Computed values

formula	symmetry	system	method	result
BaAg₂Ga	R-3m	-	DFT (LDA)	density of states within about 0.2 eV of the Fermi level 0.534 states/eV per atom; mean Fermi velocity 5.837 10⁵ m/s
MoNi₅	Cmmm	-	DFT-r2SCAN	density of states within about 0.2 eV of the Fermi level 0.876 states/eV per atom; shear modulus (Hill average) 102.0 GPa; Young's modulus (Hill average) 268.0 GPa; Poisson's ratio (Hill average) 0.313; longitudinal speed of sound in a polycrystal 6.247 km/s; transverse speed of sound in a polycrystal 3.256 km/s
LaIrZn	P-6m2	[1-100] axis strained uniaxially by +0.8%	DFT-PBEsol	density of states within about 0.2 eV of the Fermi level 0.465 states/eV per atom; mean Fermi velocity 4.198 10⁵ m/s; energy relative to the unstrained cell 0.066 meV/atom; uniaxial stress, positive in tension 0.025 GPa
YC	R-3m	constrained to the YB lattice	DFT-PBEsol	density of states within about 0.2 eV of the Fermi level 0.491 states/eV per atom; mean Fermi velocity 4.741 10⁵ m/s; Drude plasma energy (mean over directions) 4.977 eV; Drude plasma energy (in the basal plane) 5.940 eV; Drude plasma energy (along c) 1.936 eV; resistivity times mean free path, ρλ (mean over directions) 12.31 10⁻¹⁶ Ω m²
Hf3CN2	I4/mmm	on the lattice of Ti3CN2	DFT-PBEsol	density of states within about 0.2 eV of the Fermi level 0.199 states/eV per atom
Ti₂Hg	I4/mmm	-	r2SCAN+SOC	density of states within about 0.2 eV of the Fermi level 0.745 states/eV per atom; mean Fermi velocity 2.640 10⁵ m/s
Au4CuIn	C2/m	-	DFT-PBEsol	density of states within about 0.2 eV of the Fermi level 0.306 states/eV per atom; Drude plasma energy (mean over directions) 8.082 eV; resistivity times mean free path, ρλ (mean over directions) 8.939 10⁻¹⁶ Ω m²
BaPt4In	F-43m	-	HSE12s+SOC	density of states within about 0.2 eV of the Fermi level 0.284 states/eV per atom
Zr₂TaRh	P4/mmm	constrained to the Ti₂TaRh lattice	LAK	density of states within about 0.2 eV of the Fermi level 0.674 states/eV per atom; mean Fermi velocity 4.643 10⁵ m/s
RuPt₂Al₄	R-3m	[0001] axis strained uniaxially by -1%	HSE12s+SOC	density of states within about 0.2 eV of the Fermi level 0.220 states/eV per atom; energy relative to the unstrained cell 1.255 meV/atom; uniaxial stress, positive in tension -2.670 GPa
Z-phase TaCrN	-	biaxially strained by +0.5% in the (100) plane	HISS	density of states within about 0.2 eV of the Fermi level 0.265 states/eV per atom; energy relative to the unstrained cell 1.132 meV/atom; mean in-plane stress, positive in tension 3.308 GPa
Pt₇Ni	Fm-3m	-	WC	density of states within about 0.2 eV of the Fermi level 1.714 states/eV per atom; spin polarisation near the Fermi level -26.83 %; largest spin moment on one atom 0.945 μB
IrAg₂CuAl₄	P3m1	+1.6% axial strain along [11-20] at fixed cross-section	rev-vdW-DF2	density of states within about 0.2 eV of the Fermi level 0.239 states/eV per atom
ScNbMoGa	P4mm	-0.5% biaxial strain in the (110) plane	optB88-vdW	density of states within about 0.2 eV of the Fermi level 0.720 states/eV per atom; mean Fermi velocity 3.017 10⁵ m/s; energy relative to the unstrained cell 0.444 meV/atom; mean in-plane stress, positive in tension -0.922 GPa
TiMoCu₂	Imm2	-	r2SCAN+D3(BJ)-ATM	density of states within about 0.2 eV of the Fermi level 1.015 states/eV per atom; mean Fermi velocity 2.013 10⁵ m/s
delta-Pd2Al3	P-3m1	+2% biaxial strain in the (11-20) plane	DFT-HSE06	density of states within about 0.2 eV of the Fermi level 0.214 states/eV per atom; mean in-plane stress, positive in tension 4.732 GPa
TaWSe2Te2	P3m1	-0.5% biaxial strain in the (0001) plane	DFT-HSE06	density of states within about 0.2 eV of the Fermi level 0.380 states/eV per atom
Au₅Ag	P-62m	shear strain of +0.75% between the [0001] and [11-20] directions	r2SCAN+SOC	density of states within about 0.2 eV of the Fermi level 0.286 states/eV per atom
BaSrPt2Ge6	Amm2	-1.5% uniaxial strain along [001]	DFT-r2SCAN	density of states within about 0.2 eV of the Fermi level 0.318 states/eV per atom
LaRu₂Zn₃	P6/mmm	-	DFT-r2SCAN	density of states within about 0.2 eV of the Fermi level 0.743 states/eV per atom; Drude plasma energy (mean over directions) 4.011 eV; Drude plasma energy (in the basal plane) 2.727 eV; Drude plasma energy (along c) 5.779 eV; resistivity times mean free path, ρλ (mean over directions) 14.40 10⁻¹⁶ Ω m²; resistivity times mean free path, ρλ (in the basal plane) 27.44 10⁻¹⁶ Ω m²
ScZrAuZn	P4mm	-	r2SCAN+D3(BJ)	density of states within about 0.2 eV of the Fermi level 0.893 states/eV per atom; mean Fermi velocity 2.614 10⁵ m/s
TaPd	P4/nmm	+1.6% axial strain along [100] at fixed cross-section	HISS	density of states within about 0.2 eV of the Fermi level 0.335 states/eV per atom; mean Fermi velocity 6.402 10⁵ m/s; energy relative to the unstrained cell 4.097 meV/atom; uniaxial stress, positive in tension 5.004 GPa
Sc₂BiAs	R-3m	-	DFT-HSE06	density of states within about 0.2 eV of the Fermi level 0.142 states/eV per atom
Ca₃MgN	Pm-3m	-	WC	density of states within about 0.2 eV of the Fermi level 0.707 states/eV per atom
ThSi2-type YSi2	I41/amd	+1.5% biaxial strain in the (110) plane	r2SCAN+SOC	density of states within about 0.2 eV of the Fermi level 0.394 states/eV per atom; energy relative to the unstrained cell 4.594 meV/atom; mean in-plane stress, positive in tension 2.467 GPa
Nb₂MoRu	Fm-3m	-	DFT-r2SCAN	density of states within about 0.2 eV of the Fermi level 0.459 states/eV per atom; mean Fermi velocity 3.978 10⁵ m/s; shear modulus (Hill average) 110.5 GPa; Young's modulus (Hill average) 287.6 GPa; elastic constant C11 459.8 GPa; elastic constant C12 132.6 GPa
GaAlNAs	P3m1	6 GPa	DFT-HSE06	density of states within about 0.2 eV of the Fermi level 0.090 states/eV per atom
ordered Sn₀.₅Ge₀.₂₅Si₀.₂₅	Pmm2	1 GPa	DFT-r2SCAN	density of states within about 0.2 eV of the Fermi level 0.032 states/eV per atom
Co₂Pt₂IrAl	P4mm	constrained to the Co₂Pt₂NiAl lattice	TPSS	density of states within about 0.2 eV of the Fermi level 0.947 states/eV per atom; spin polarisation near the Fermi level -39.01 %; largest spin moment on one atom 1.850 μB
NbWV4	F-43m	on the lattice of MnWV4	DFT-r2SCAN	density of states within about 0.2 eV of the Fermi level 0.384 states/eV per atom
rock-salt LaSe	Fm-3m	-	AM05	density of states within about 0.2 eV of the Fermi level 0.601 states/eV per atom; mean Fermi velocity 6.904 10⁵ m/s
Pt2RhCu3	P4/mmm	-	vdW-DF2	density of states within about 0.2 eV of the Fermi level 1.081 states/eV per atom; spin polarisation near the Fermi level -24.31 %; largest spin moment on one atom 0.581 μB